First-principles data

1. alpha-quartz SiO2 (space group P3221), Re on Si's site, net spin 4 μB at charge -1 and 3 μB at charge -2, in a metastable form at charge -1: r²SCAN (remark: a lower electronic state was found; one vibration describes it poorly; such values missed their lab check) Huang–Rhys factor in charge state -1, starting from the geometry of charge state -2 71, energy of the effective phonon mode at charge -1, 1D configuration coordinate for the -1/-2 transition 36 meV, energy of the effective phonon mode at charge -2, 1D configuration coordinate for the -1/-2 transition 41 meV, emission FWHM at 0 K for hole capture in charge state -2 0.51 eV